Calculated properties

ordered Ta1.25Nb0.75N3 (Pm, No. 6); HSE06 hybrid DFT (remark: doubtful: it includes the strain energy of another functional's geometry); energy of mixing from Ta2N3 and Nb2N3 in the Pnma structure: -3.481 meV/atom